Relaxed structures from a DFT study of Hf on Si's site near the interface of HfO2 on Si(001)

They can include metastable forms and reference structures, such as a clean host or a free molecule. Learned potentials proposed many of the starting structures, and made any amorphous part.

A periodic cell (H4Hf40O90Si103), relaxed in r2SCAN:
237
Lattice="10.8885 0 0 0 10.8885 0 -0.3885 -0.5417 31.6355" pbc="T T T"
O 6.563 9.752 0.01
Si 0.257 9.967 0.059
O 1.124 4.116 0.31
Si 5.358 10.8 0.439
Si 7.939 8.815 0.518
Si 2.343 3.057 0.577
Si 10.833 5.203 0.654
Si 2.591 8.134 0.681
Si 7.424 3.264 0.79
Si 5.881 5.129 0.758
Si 1.118 1.251 1.705
Si 6.384 1.488 1.884
Si 3.943 4.183 1.914
Si 1.161 6.776 1.931
Si 6.843 6.981 1.893
Si 3.962 9.537 1.912
Si 9.288 4.064 1.978
Hf 9.87 10.193 2.218
Si 2.508 0.014 3.192
Si 7.674 0.103 3.233
Si 10.699 2.616 3.194
Si 5.113 2.767 3.338
Si 2.55 5.466 3.281
Si 8.017 5.519 3.327
Si 10.696 8.029 3.335
Si 5.302 8.14 3.252
Si 9.262 1.324 4.576
Si 1.158 4.047 4.575
Si 6.595 4.109 4.61
Si 3.896 6.824 4.631
Si 1.171 9.507 4.598
Si 3.818 1.34 4.656
Si 6.558 9.523 4.657
Si 9.356 6.773 4.752
Si 10.652 -0.03 5.94
Si 5.207 -0.012 6.004
Si 2.486 2.718 5.991
Si 7.957 2.724 5.957
Si 5.239 5.447 5.991
Si 10.73 5.388 6.015
Si 2.531 8.17 5.987
Si 7.968 8.191 5.997
Si 1.115 1.349 7.312
Si 6.602 1.351 7.332
Si 3.875 4.073 7.346
Si 9.331 4.053 7.335
Si 6.604 6.819 7.331
Si 1.182 6.787 7.354
Si 3.866 9.519 7.359
Si 9.327 9.522 7.361
Si 2.493 -0.002 8.665
Si 7.96 -0.007 8.712
Si 5.245 2.71 8.697
Si 10.676 2.702 8.696
Si 2.535 5.432 8.726
Si 7.979 5.449 8.656
Si 10.689 8.147 8.703
Si 5.235 8.155 8.695
Si 3.852 1.339 10.037
Si 6.631 4.101 10.013
Si 1.178 9.518 10.035
Si 9.333 1.357 10.059
Si 1.154 4.054 10.066
Si 3.914 6.789 10.076
Si 9.328 6.772 10.057
Si 6.581 9.507 10.061
Si 5.198 -0.02 11.405
Si 10.729 0.003 11.381
Si 2.518 2.692 11.428
Si 7.993 2.767 11.375
Si 5.283 5.412 11.415
Si 10.698 5.422 11.431
Si 7.924 8.104 11.397
Si 2.54 8.166 11.396
Si 6.556 1.442 12.646
Si 9.332 9.504 12.623
Si 1.221 6.78 12.749
Si 1.172 1.336 12.824
Si 3.916 4.046 12.754
Si 9.345 4.072 12.819
Si 6.604 6.741 12.839
Si 3.863 9.497 12.814
Si 7.966 0.064 13.826
Si 10.673 8.154 13.982
Si 2.63 5.429 14.12
Si 2.526 -0.019 14.213
Si -0.145 2.741 14.194
Si 5.254 2.707 14.154
Si 7.981 5.38 14.23
Si 5.199 8.098 14.167
Si 6.672 9.604 15.163
Si 9.22 1.334 15.32
Si 9.46 6.767 15.434
Si 1.111 9.424 15.445
Si 1.301 4.1 15.535
Si 3.952 1.31 15.579
Si 6.584 4.026 15.624
Si 3.908 6.736 15.664
Si 8.101 8.346 16.436
Si 10.316 -0.281 16.554
Si 0.333 5.872 16.735
Si 1.97 7.629 16.684
Si 5.546 -0.008 16.756
Si 7.668 2.3 16.814
Si 2.906 2.969 16.9
Si 5.136 5.208 17.113
O 9.17 9.491 17.195
O 6.958 7.647 17.316
O 6.621 1.113 17.351
O 4.025 4.022 17.588
O 10.583 0.43 18.016
H 8.366 2.849 18.002
O 4.995 9.884 17.954
H 2.137 8.061 18.088
O -0.007 5.411 18.244
O 2.358 2.322 18.298
O 5.738 5.753 18.537
Hf 5.975 7.992 19.034
Hf 9.231 10.219 19.297
O 7.724 8.967 19.387
Hf 0.993 1.385 19.452
O 1.672 10.281 19.513
O 3.909 7.873 19.561
Hf 3.675 9.984 19.681
O 10.575 2.828 19.779
O 8.567 6.133 19.812
O 8.097 0.891 19.866
O 4.327 1.047 19.923
O 5.978 2.999 19.999
Hf 10.108 4.846 19.973
Hf 3.944 3.158 20.172
O 10.126 8.722 20.27
Hf 6.831 4.943 20.419
O 2.489 4.543 20.469
O 5.493 9.709 20.596
Hf 6.253 0.887 20.744
O 8.503 3.762 20.653
O 6.522 7.121 20.745
O 10.494 0.358 20.775
O 4.822 5.047 21.032
O 2.092 1.954 21.053
Hf 3.345 6.599 21.117
Hf 8.397 7.832 21.15
Hf 9.219 1.994 21.373
Hf 0.864 9.553 21.447
O 0.364 5.254 21.533
O 1.526 7.623 21.545
O 2.95 10.053 21.607
O 7.638 9.875 21.853
O 7.316 1.929 22.159
O 4.063 2.867 22.214
Hf 1.679 3.787 22.269
O 4.417 7.66 22.315
O 9.148 6.319 22.375
O -0.205 2.805 22.549
O 6.905 4.929 22.47
O 5.267 0.458 22.605
Hf 3.23 0.858 22.698
Hf 5.713 9.091 22.732
O 10.188 8.708 22.811
O 3.053 5.413 22.912
Hf 0.172 6.741 22.973
Hf 5.031 4.514 23.206
O 7.435 7.947 23.229
O 1.082 -0.293 23.253
O 9.244 0.759 23.365
O 2.062 2.223 23.66
Hf 8.639 9.747 23.678
O 0.885 5.018 24.036
Hf 7.837 5.987 23.984
Hf 0.233 1.448 24.07
Hf 6.793 1.485 24.069
O 1.675 7.697 24.299
O 3.363 -0.291 24.42
O 6.024 3.253 24.392
O 6.686 10.348 24.398
O 5.729 5.983 24.502
O 5.007 8.558 24.747
O 9.938 6.624 24.795
Hf 2.643 5.966 24.918
O 3.677 4.204 25.063
O 8.56 4.399 25.178
Hf 1.726 9.564 25.182
O 5.127 1.336 25.548
O 0.277 2.836 25.515
O 8.01 1.506 25.727
Hf 10.525 4.776 25.735
O 8.88 9.596 25.654
O 0.791 0.373 25.776
O 7.656 6.991 25.827
Hf 4.836 10.263 25.865
Hf 5.695 7.246 26.114
Hf 4.398 2.983 26.396
O 1.428 5.611 26.51
O 3.687 6.786 26.478
Hf 9.399 7.734 26.517
O 0.367 8.652 26.605
O 3.114 9.482 26.731
Hf 7.808 3.283 26.822
O 5.941 4.186 26.894
O 6.277 9.203 27.02
Hf 8.031 -0.146 27.267
Hf 0.523 1.829 27.334
O 2.541 2.698 27.343
O 9.792 3.374 27.325
O 9.922 5.978 27.483
O 9.859 0.497 27.782
O 4.541 0.322 27.908
O 7.115 1.702 27.976
Hf 2.335 6.597 28.072
O 8.919 8.889 28.129
O 6.182 6.746 28.166
Hf 0.037 9.701 28.428
O 1.508 0.216 28.486
O 7.849 4.317 28.721
O 3.699 5.263 28.692
O 4.755 2.942 28.814
O 1.736 8.418 28.835
Hf 3.201 9.896 28.775
Hf 5.873 4.887 28.887
Hf 10.096 4.604 29.001
O 0.542 2.953 29.074
O 7.008 -0.423 29.166
Hf 2.524 3.592 29.177
O 1.214 5.333 29.185
Hf 6.507 8.495 29.24
Hf 5.669 1.157 29.26
O 4.516 8.525 29.323
O 10.324 9.988 30.284
O 4.446 0.046 30.648
O 7.707 7.649 30.635
O 2.73 2.427 30.787
O 5.444 4.95 30.814
O 9.761 5.093 30.896
H 7.231 2.339 30.953
H 2.961 6.759 31.339
O 1.314 8.705 31.472

A periodic cell (H4Hf40O90Si103, charge +1, net moment 1 μB), relaxed in r2SCAN:
237
Lattice="10.8885 0 0 0 10.8885 0 -0.3885 -0.5417 31.6355" pbc="T T T"
O 1.148 4.259 0.144
Si 5.721 10.781 0.429
Si 2.381 3.171 0.515
Si 2.688 8.244 0.555
Si 0.537 10.398 0.617
Si 7.581 3.133 0.746
Si 5.917 4.886 0.718
Si 0.011 5.299 0.741
Hf 8.885 9.624 0.664
Si 1.418 1.373 1.719
Si 7.025 6.643 1.772
Si 4.242 9.479 1.773
Si 4.027 4.112 1.899
Si 1.288 6.893 1.874
Si 6.724 1.345 1.972
Si 9.426 3.978 1.956
Si 10.661 8.391 2.842
Si 2.794 -0.012 3.106
Si 5.585 8.084 3.091
Si 8.219 10.777 3.082
Si -0.029 2.585 3.172
Si 2.688 5.512 3.213
Si 5.3 2.683 3.281
Si 8.19 5.4 3.341
Si 1.261 9.525 4.369
Si 9.474 1.265 4.527
Si 1.315 4.062 4.494
Si 4.11 6.83 4.513
Si 9.554 6.914 4.477
Si 6.811 9.516 4.497
Si 4.003 1.316 4.62
Si 6.726 4.046 4.592
Si -0.031 5.469 5.837
Si 2.646 8.179 5.792
Si 5.408 -0.064 5.89
Si -0.031 -0.049 5.871
Si 2.633 2.711 5.916
Si 8.111 2.655 5.886
Si 5.378 5.43 5.927
Si 8.138 8.164 5.882
Si 9.468 4.086 7.191
Si 1.337 6.788 7.227
Si 6.757 6.81 7.242
Si 3.99 9.502 7.218
Si 1.269 1.344 7.252
Si 6.749 1.308 7.269
Si 4.01 4.06 7.282
Si 9.485 9.501 7.265
Si 2.645 -0.019 8.584
Si 8.103 -0.044 8.642
Si -0.09 2.722 8.59
Si 5.376 2.678 8.625
Si 2.651 5.423 8.642
Si 8.108 5.426 8.574
Si -0.057 8.124 8.611
Si 5.347 8.139 8.589
Si 6.748 4.083 9.944
Si 3.975 1.322 9.978
Si 9.45 1.365 9.972
Si 1.262 4.053 9.995
Si 4.025 6.782 9.998
Si 9.453 6.756 9.977
Si 1.3 9.507 9.956
Si 6.686 9.489 9.982
Si -0.056 -0.003 11.303
Si 8.091 2.744 11.321
Si 5.38 5.392 11.346
Si 2.642 8.15 11.336
Si 8.024 8.079 11.319
Si 5.306 -0.041 11.353
Si 2.616 2.675 11.36
Si -0.092 5.406 11.377
Si 6.645 1.427 12.61
Si 9.415 9.5 12.551
Si 4.001 4.032 12.701
Si 1.308 6.773 12.701
Si 1.262 1.325 12.768
Si 9.431 4.057 12.772
Si 6.694 6.724 12.777
Si 3.95 9.484 12.769
Si 8.037 0.03 13.793
Si -0.147 8.152 13.93
Si 5.321 2.689 14.122
Si 2.7 5.404 14.078
Si 5.278 8.071 14.118
Si 2.597 -0.034 14.177
Si -0.07 2.717 14.151
Si 8.049 5.36 14.187
Si 6.719 9.587 15.146
Si 9.285 1.312 15.283
Si 9.51 6.772 15.386
Si 1.16 9.421 15.416
Si 1.355 4.09 15.508
Si 4.001 1.303 15.567
Si 6.638 4.018 15.603
Si 3.969 6.718 15.623
Si 8.143 8.333 16.428
Si 2.026 7.618 16.64
Si 10.355 10.594 16.552
Si 0.37 5.871 16.699
Si 5.583 -0.026 16.753
Si 7.721 2.277 16.772
Si 2.939 2.959 16.901
Si 5.172 5.195 17.104
O 9.204 9.479 17.207
O 6.682 1.088 17.326
O 7.02 7.651 17.35
O 4.057 4.014 17.595
O 10.591 0.433 18.021
H 8.425 2.814 17.965
H 2.208 8.056 18.043
O 5.022 9.89 17.985
O -0.019 5.432 18.212
O 2.366 2.336 18.313
O 5.749 5.761 18.541
Hf 5.967 8.002 19.022
Hf 9.211 10.237 19.294
O 7.687 9.004 19.436
Hf 0.976 1.4 19.453
O 3.89 7.886 19.594
O 1.649 10.295 19.563
Hf 3.655 9.993 19.711
O 10.562 2.848 19.801
O 8.05 0.888 19.897
Hf 10.087 4.874 19.936
O 8.561 6.177 19.875
O 4.293 1.061 19.954
O 5.933 3.02 20.043
Hf 3.9 3.171 20.184
O 10.083 8.756 20.311
Hf 6.789 4.971 20.439
O 2.428 4.555 20.49
O 8.467 3.786 20.619
O 5.446 9.738 20.656
O 10.458 0.389 20.787
Hf 6.212 0.901 20.785
O 6.486 7.146 20.761
O 2.048 1.969 21.083
O 4.766 5.066 21.052
Hf 3.294 6.615 21.138
Hf 8.35 7.867 21.188
Hf 9.171 2.028 21.358
O 0.278 5.289 21.545
Hf 0.819 9.584 21.483
O 1.47 7.65 21.614
O 2.913 10.085 21.659
O 7.56 9.906 21.939
O 7.279 1.959 22.182
O 4.019 2.874 22.242
Hf 1.594 3.808 22.267
O 4.368 7.665 22.337
O 6.845 4.949 22.496
O 9.068 6.357 22.458
O 10.603 2.819 22.58
O 5.212 0.487 22.683
Hf 3.168 0.899 22.74
Hf 5.638 9.115 22.76
O 2.977 5.415 22.944
O 10.104 8.735 22.854
Hf 0.088 6.773 23.014
Hf 4.97 4.509 23.226
O 1.006 -0.279 23.305
O 7.346 7.974 23.304
O 9.158 0.764 23.441
O 1.978 2.263 23.683
Hf 8.559 9.752 23.753
Hf 7.748 6.011 24.026
Hf 0.154 1.47 24.096
Hf 6.759 1.506 24.088
O 0.782 5.033 24.061
O 6.013 3.281 24.419
O 1.546 7.724 24.399
O 3.227 -0.199 24.535
O 5.625 6.011 24.498
O 6.614 10.382 24.507
O 4.865 8.634 24.75
Hf 2.543 5.95 24.943
O 9.865 6.666 24.884
O 3.614 4.221 25.13
O 8.489 4.418 25.204
Hf 1.617 9.595 25.247
O 5.093 1.393 25.633
O 0.173 2.822 25.574
O 0.638 0.368 25.838
O 7.966 1.523 25.783
Hf 10.444 4.77 25.759
O 8.791 9.57 25.76
O 7.539 6.986 25.907
Hf 4.755 10.322 25.897
Hf 5.548 7.276 26.076
Hf 4.302 3.002 26.497
O 1.331 5.568 26.548
O 3.536 6.828 26.488
Hf 9.284 7.727 26.599
Hf 7.69 3.315 26.822
O 3.003 9.468 26.787
O 5.866 4.245 26.948
O 0.228 8.725 26.859
O 6.157 9.211 27.063
Hf 7.931 -0.094 27.299
Hf 0.381 1.781 27.395
O 2.383 2.643 27.383
O 9.687 3.361 27.373
O 9.824 5.935 27.535
O 4.397 0.341 27.956
O 9.757 0.388 27.977
O 7.071 1.751 28.017
Hf 2.194 6.58 28.101
O 5.838 6.824 28.08
O 8.807 8.764 28.341
O 1.31 0.129 28.691
O 4.632 2.968 28.722
O 3.557 5.286 28.732
Hf -0.144 9.575 28.714
O 7.789 4.332 28.759
Hf 3.047 9.894 28.751
Hf 5.838 5.01 28.934
Hf 9.954 4.566 29.013
O 1.628 8.369 28.983
O 6.915 -0.408 29.107
O 0.398 2.934 29.125
Hf 2.403 3.602 29.175
O 1.032 5.333 29.223
Hf 6.382 8.486 29.195
Hf 5.577 1.214 29.263
O 4.462 8.697 29.488
O 7.226 6.725 30.158
O 2.711 2.406 30.715
O 4.711 0.233 30.827
O 5.274 4.689 30.795
H 7.417 2.202 30.917
O 9.937 9.802 30.947
H 2.883 6.974 31.033
O 9.464 5.373 31.087
Si 8.201 6.604 31.475
O 6.602 9.264 31.48
O 1.381 8.981 31.621

A periodic cell (H4Hf40O90Si103, charge +1, net moment 1 μB), relaxed in r2SCAN:
237
Lattice="10.8885 0 0 0 10.8885 0 -0.3885 -0.5417 31.6355" pbc="T T T"
O 6.91 9.79 0.055
O 1.1 4.235 0.187
O 1.313 9.321 0.168
Si 10.821 10.222 0.338
Si 2.283 3.088 0.541
Si 5.624 10.799 0.477
Si 5.921 5.042 0.745
Si 2.426 8.239 0.678
Si 7.488 3.197 0.802
Si -0.007 5.279 0.79
Hf 8.38 9.223 1.343
Si 1.11 1.242 1.634
Si 4.044 9.534 1.781
Si 3.964 4.145 1.886
Si 6.944 6.837 1.903
Si 6.609 1.402 2.015
Si 9.326 4.045 1.996
Si 1.163 6.846 2.055
Si 2.579 0.021 3.092
Si 10.773 2.61 3.168
Si 5.381 8.145 3.165
Si 10.542 8.267 3.173
Si 8.07 0.073 3.338
Si 5.191 2.734 3.337
Si 2.617 5.469 3.301
Si 8.078 5.459 3.4
Si 1.174 9.536 4.48
Si 3.857 1.323 4.609
Si 1.22 4.04 4.554
Si 6.633 4.078 4.642
Si 3.979 6.848 4.6
Si 6.672 9.535 4.585
Si 9.432 1.387 4.661
Si 9.438 6.843 4.683
Si 5.274 -0.013 5.943
Si 2.549 8.197 5.903
Si 10.772 -0.021 5.961
Si 2.543 2.706 5.975
Si 8.014 2.724 5.989
Si 10.79 5.42 5.964
Si 5.289 5.46 5.991
Si 8.015 8.181 5.98
Si 6.649 1.333 7.317
Si 1.197 1.355 7.332
Si 3.921 4.074 7.324
Si 9.389 4.092 7.312
Si 1.245 6.798 7.31
Si 6.657 6.824 7.327
Si 3.912 9.521 7.293
Si 9.386 9.527 7.328
Si 2.573 -0.005 8.659
Si 8.011 -0.017 8.698
Si 5.292 2.705 8.682
Si 10.727 2.721 8.678
Si 2.578 5.435 8.707
Si 8.031 5.458 8.655
Si 10.741 8.146 8.677
Si 5.266 8.161 8.666
Si 3.907 1.342 10.034
Si 9.375 1.368 10.033
Si 6.676 4.098 9.996
Si 9.38 6.782 10.046
Si 1.229 9.517 10.011
Si 6.618 9.506 10.04
Si 1.197 4.064 10.054
Si 3.953 6.793 10.055
Si -0.12 0.007 11.357
Si 5.245 -0.021 11.402
Si 2.556 2.693 11.418
Si 8.03 2.763 11.367
Si 5.32 5.41 11.398
Si 10.736 5.425 11.427
Si 7.959 8.104 11.383
Si 2.576 8.162 11.385
Si 6.593 1.442 12.644
Si 9.365 9.51 12.602
Si 3.951 4.047 12.742
Si 1.258 6.78 12.742
Si 1.204 1.337 12.809
Si 9.379 4.071 12.809
Si 6.639 6.738 12.823
Si 3.897 9.496 12.802
Si 7.998 0.058 13.826
Si 10.698 8.157 13.967
Si 2.659 5.422 14.116
Si 2.553 -0.021 14.202
Si -0.118 2.736 14.186
Si 5.281 2.704 14.151
Si 8.005 5.373 14.222
Si 5.228 8.09 14.155
Si 6.689 9.601 15.157
Si 9.244 1.335 15.317
Si 9.48 6.77 15.415
Si 1.132 9.425 15.433
Si 1.322 4.096 15.53
Si 3.97 1.308 15.575
Si 6.605 4.025 15.622
Si 3.933 6.734 15.656
Si 8.117 8.34 16.432
Si 10.334 -0.284 16.548
Si 0.349 5.875 16.721
Si 1.991 7.63 16.67
Si 5.558 -0.017 16.757
Si 7.684 2.293 16.811
Si 2.92 2.963 16.905
Si 5.149 5.202 17.11
O 9.186 9.486 17.192
O 6.638 1.103 17.346
O 6.983 7.644 17.326
O 4.037 4.019 17.589
O 10.593 0.428 18.013
H 8.378 2.84 18.002
O 5.001 9.879 17.961
H 2.155 8.068 18.074
O -0.007 5.418 18.229
O 2.375 2.317 18.31
O 5.744 5.754 18.538
Hf 5.968 7.987 19.026
Hf 9.23 10.215 19.284
Hf 0.99 1.381 19.449
O 7.709 8.979 19.401
O 1.66 10.273 19.526
O 3.896 7.857 19.565
Hf 3.66 9.968 19.684
O 10.574 2.827 19.778
O 8.565 6.145 19.825
O 8.085 0.879 19.861
O 4.321 1.028 19.935
Hf 10.1 4.847 19.949
O 5.963 2.997 19.992
Hf 3.938 3.139 20.173
O 10.112 8.721 20.272
Hf 6.812 4.94 20.413
O 2.47 4.525 20.472
O 8.489 3.764 20.629
O 5.468 9.689 20.607
Hf 6.246 0.851 20.748
O 6.508 7.122 20.744
O 10.481 0.359 20.772
O 4.801 5.033 21.033
O 2.081 1.94 21.063
Hf 3.32 6.578 21.112
Hf 8.383 7.828 21.143
Hf 9.196 1.998 21.352
Hf 0.847 9.551 21.449
O 0.334 5.255 21.524
O 1.504 7.619 21.56
O 2.937 10.049 21.622
O 7.582 9.904 21.881
O 7.292 1.931 22.139
O 4.066 2.838 22.223
Hf 1.643 3.776 22.255
O 4.394 7.635 22.31
O 9.116 6.324 22.394
O -0.237 2.797 22.547
O 6.882 4.941 22.464
O 5.25 0.437 22.634
Hf 3.209 0.856 22.711
Hf 5.673 9.072 22.724
O 10.145 8.708 22.808
O 3.028 5.384 22.921
Hf 0.14 6.741 22.972
Hf 5.019 4.486 23.204
O 7.399 7.957 23.239
O 1.045 -0.315 23.267
O 9.2 0.756 23.37
O 2.026 2.221 23.659
Hf 8.603 9.741 23.682
Hf 6.774 1.483 24.042
O 0.838 5.005 24.027
Hf 7.798 6.001 23.986
Hf 0.2 1.435 24.058
O 1.625 7.678 24.323
O 6.086 3.27 24.384
O 3.298 -0.271 24.467
O 5.678 5.979 24.488
O 6.652 10.352 24.472
O 4.946 8.572 24.727
O 9.907 6.635 24.809
Hf 2.598 5.923 24.92
O 3.658 4.174 25.094
O 8.526 4.41 25.155
Hf 1.665 9.541 25.204
O 5.093 1.369 25.535
O 0.218 2.814 25.516
O 7.993 1.514 25.718
Hf 10.481 4.762 25.709
O 8.872 9.588 25.667
O 0.731 0.359 25.78
Hf 4.824 10.283 25.832
O 7.605 6.998 25.852
Hf 5.616 7.231 26.079
Hf 4.32 2.951 26.461
O 1.368 5.557 26.512
O 3.593 6.782 26.482
Hf 9.379 7.749 26.523
O 0.356 8.636 26.699
O 3.095 9.429 26.728
Hf 7.724 3.292 26.757
O 5.877 4.189 26.892
O 6.212 9.174 27.041
Hf 8.007 -0.115 27.249
Hf 0.46 1.795 27.325
O 9.715 3.377 27.305
O 2.444 2.684 27.371
O 9.863 5.949 27.481
O 9.819 0.47 27.826
O 4.479 0.358 27.894
O 7.112 1.731 27.965
Hf 2.208 6.588 28.07
O 5.938 6.759 28.105
O 8.877 8.868 28.17
O 1.449 0.193 28.506
Hf -0.061 9.693 28.611
O 7.801 4.338 28.73
O 3.569 5.284 28.74
Hf 3.127 9.884 28.674
O 4.693 2.967 28.776
Hf 9.966 4.571 28.939
Hf 5.792 4.908 28.874
O 1.689 8.41 28.942
O 6.986 -0.418 29.101
O 0.417 2.947 29.072
Hf 6.475 8.498 29.134
Hf 5.649 1.18 29.24
Hf 2.398 3.607 29.185
O 1.056 5.339 29.192
O 4.552 8.712 29.447
O 7.681 7.04 30.089
O 10.214 10.113 30.421
O 2.662 2.421 30.747
O 4.741 0.242 30.816
O 5.436 4.89 30.81
H 7.315 2.265 30.972
O 9.62 5.407 31.036
H 2.618 6.949 31.161
Si 8.633 6.786 31.342

A periodic cell (H4Hf40O90Si103, charge +1, net moment 1 μB), relaxed in r2SCAN:
237
Lattice="10.8885 0 0 0 10.8885 0 -0.3885 -0.5417 31.6355" pbc="T T T"
Hf 8.327 10.537 0.032
O 1.151 9.304 0.077
O 1.164 4.113 0.25
Si 7.493 8.045 0.156
Si 5.179 10.601 0.406
Si 2.385 3.035 0.514
Si 0.015 10.426 0.499
Si 7.371 3.168 0.643
Si 2.262 8.219 0.622
Si 5.664 4.916 0.661
Si 10.856 5.166 0.656
Si 1.232 1.266 1.628
Si 6.496 1.259 1.728
Si 3.918 4.03 1.95
Si 9.262 3.959 1.856
Si 6.639 6.665 1.873
Si 3.812 9.418 1.893
Si 1.109 6.723 1.969
Si 8.049 10.633 2.877
Si 10.69 2.527 3.085
Si 2.508 -0.015 3.175
Si 5.239 8.049 3.183
Si 5.207 2.587 3.252
Si 2.553 5.396 3.277
Si 8.034 5.391 3.259
Si 10.662 8.126 3.251
Si 9.293 1.158 4.396
Si 6.638 9.483 4.425
Si 1.139 3.954 4.492
Si 6.632 3.979 4.546
Si 1.163 9.48 4.545
Si 3.87 1.252 4.61
Si 3.903 6.738 4.612
Si 9.359 6.761 4.612
Si 8.014 2.575 5.836
Si 10.66 -0.078 5.881
Si 2.508 2.651 5.913
Si 5.266 5.342 5.925
Si 10.728 5.344 5.901
Si 2.532 8.115 5.922
Si 7.952 8.132 5.881
Si 5.287 10.774 5.885
Si 1.145 1.278 7.248
Si 9.351 3.968 7.221
Si 6.629 6.743 7.25
Si 6.637 1.266 7.25
Si 3.887 3.998 7.287
Si 1.189 6.717 7.277
Si 3.919 9.447 7.267
Si 9.33 9.449 7.273
Si 2.542 -0.071 8.589
Si 7.986 -0.079 8.649
Si 5.275 2.631 8.623
Si 10.712 2.653 8.62
Si 8.011 5.367 8.571
Si 5.262 8.079 8.627
Si 10.7 8.083 8.627
Si 2.551 5.372 8.662
Si 6.655 4.033 9.947
Si 3.885 1.272 9.98
Si 9.363 1.302 9.99
Si 1.179 3.997 10.013
Si 3.933 6.729 10.019
Si 9.353 6.7 9.988
Si 6.606 9.441 10.002
Si 1.207 9.453 9.962
Si -0.126 -0.05 11.32
Si 8.023 2.709 11.324
Si 7.955 8.04 11.337
Si 2.565 8.11 11.348
Si 5.231 -0.079 11.358
Si 2.552 2.634 11.371
Si 5.31 5.352 11.358
Si 10.727 5.371 11.383
Si 6.59 1.385 12.611
Si 9.361 9.449 12.569
Si 3.946 3.989 12.71
Si 1.25 6.727 12.713
Si 1.206 1.284 12.775
Si 9.374 4.024 12.777
Si 6.633 6.688 12.787
Si 3.89 9.448 12.774
Si 7.997 0.003 13.798
Si 10.703 8.116 13.945
Si 5.289 2.663 14.123
Si 2.663 5.371 14.088
Si 5.234 8.048 14.126
Si 2.561 -0.06 14.182
Si -0.107 2.695 14.15
Si 8.011 5.341 14.194
Si 6.691 9.556 15.153
Si 9.258 1.291 15.28
Si 9.484 6.741 15.406
Si 1.137 9.39 15.417
Si 1.334 4.049 15.52
Si 3.985 1.275 15.564
Si 6.614 3.997 15.601
Si 3.941 6.692 15.629
Si 8.149 8.335 16.436
Si 10.361 10.594 16.546
Si 2.004 7.593 16.649
Si 0.363 5.839 16.698
Si 5.58 -0.035 16.756
Si 7.711 2.267 16.772
Si 2.953 2.935 16.905
Si 5.173 5.188 17.108
O 9.199 9.494 17.205
O 6.678 1.075 17.327
O 7.052 7.674 17.399
O 4.064 4.002 17.585
O 10.639 0.431 18.009
H 8.42 2.808 17.961
O 5.028 9.901 18.003
H 2.181 8.021 18.056
O 0.023 5.392 18.219
O 2.44 2.286 18.328
O 5.762 5.757 18.537
Hf 5.994 8.002 19.054
Hf 9.256 10.261 19.287
Hf 1.032 1.394 19.468
O 7.725 9.033 19.502
O 3.924 7.884 19.593
O 1.712 10.301 19.571
Hf 3.706 10.004 19.725
O 10.606 2.826 19.8
O 8.654 6.158 19.841
O 8.105 0.908 19.944
O 6.008 3.036 20.035
Hf 10.176 4.827 19.955
O 4.385 1.038 20.083
Hf 3.994 3.15 20.212
O 10.165 8.757 20.219
O 2.514 4.55 20.475
Hf 6.844 4.939 20.457
O 8.543 3.797 20.675
O 6.571 7.111 20.741
O 5.488 9.684 20.662
O 10.51 0.378 20.78
Hf 6.314 0.841 20.909
O 2.111 1.971 21.093
O 4.834 5.057 21.064
Hf 3.307 6.572 21.088
Hf 8.491 7.77 21.082
Hf 9.236 2.024 21.414
O 0.389 5.294 21.531
Hf 0.887 9.598 21.477
O 1.535 7.655 21.559
O 2.983 10.065 21.685
O 7.462 10.18 22.033
O 7.318 2.031 22.249
O 4.098 2.886 22.269
Hf 1.688 3.81 22.29
O 4.422 7.584 22.333
O 9.168 6.325 22.437
O 6.917 4.968 22.52
O -0.191 2.865 22.576
O 10.147 8.73 22.716
Hf 5.66 9.036 22.697
O 5.289 0.43 22.845
Hf 3.236 0.885 22.771
O 3.019 5.451 22.921
Hf 0.191 6.777 22.987
O 7.447 8.032 23.148
Hf 5.017 4.578 23.223
O 1.056 -0.241 23.296
O 9.298 0.807 23.344
Hf 8.66 9.798 23.627
O 2.067 2.281 23.7
Hf 7.882 6.059 24.03
Hf 0.231 1.524 24.122
O 0.867 5.074 24.076
Hf 6.802 1.585 24.154
O 1.605 7.799 24.328
O 5.965 3.321 24.474
O 5.78 6.072 24.503
O 3.284 -0.181 24.553
O 5.117 8.824 24.727
O 9.976 6.694 24.84
O 6.985 -0.32 24.929
Hf 2.595 6.068 24.947
O 3.706 4.372 25.093
Hf 1.639 9.651 25.292
O 8.538 4.559 25.368
O 9.256 9.666 25.535
O 0.258 2.929 25.572
O 5.136 1.438 25.706
O 8.18 1.757 25.715
O 7.698 7.305 25.732
O 0.816 0.507 25.837
Hf 10.554 4.863 25.811
Hf 5.711 7.362 26
Hf 4.732 10.412 25.983
Hf 4.46 3.17 26.434
O 3.673 7.033 26.374
O 1.45 5.76 26.581
Hf 9.498 7.804 26.555
Hf 8.065 -0.118 26.825
O 0.396 8.78 26.826
O 3.009 9.625 26.837
Hf 7.861 3.351 27.004
O 6.038 4.271 26.999
O 6.258 9.361 27.168
Hf 0.518 1.916 27.399
O 2.629 2.755 27.384
O 9.861 3.505 27.463
O 9.946 6.089 27.571
O 9.835 0.565 27.745
O 6.143 6.823 27.933
O 7.123 1.506 27.968
O 4.555 0.262 28.07
Hf 2.509 6.828 28.129
O 8.847 9.029 28.078
O 3.82 5.318 28.447
O 1.359 0.309 28.658
Hf -0.163 9.811 28.672
O 4.856 2.95 28.845
O 7.805 4.292 28.879
Hf 3.01 10.031 28.899
Hf 5.949 5.074 29.005
O 4.158 8.281 29.023
O 0.706 3.091 29.106
Hf 10.367 4.755 29.078
Hf 6.117 8.493 29.085
O 1.567 8.571 29.06
Hf 2.714 3.691 29.198
O 1.41 5.491 29.244
Hf 5.727 1.188 29.313
O 6.957 10.364 29.839
O 6.777 6.867 30.287
O 4.22 -0.215 30.616
O 9.834 10.227 30.576
O 2.814 2.403 30.746
H 7.258 2.294 30.802
O 4.921 4.779 30.766
O 9.828 5.205 30.918
H 2.565 7.039 31.109
O 5.912 8.849 31.587
